defect chalcopyrite HgGa2Se4 in I-4, -1% biaxial strain in the (110) plane
functional: WC
hole effective mass (harmonic mean over directions): 0.245 m₀

GeSi2 in I-4m2, +2% uniaxial strain along [001], other dimensions held
functional: GFN1-xTB (tight binding)
hole effective mass (harmonic mean over directions): 0.239 m₀
E(ε) − E(0): 3.296 meV per atom
stress along the uniaxial loading direction (positive for tension): 2.302 GPa

ordered Sn0.25Si0.75C in Amm2, No. 38, -0.8% uniaxial strain along [100]
functional: DFT (r2SCAN)
hole effective mass (harmonic mean over directions): 0.453 m₀
E(ε) − E(0): 0.971 meV per atom
stress along the uniaxial loading direction (positive for tension): -3.220 GPa

AlBiO6Pb2 in Fm-3m, No. 225
functional: DFT (r2SCAN)
remark: doubtful
hole effective mass (harmonic mean over directions): 1.382 m₀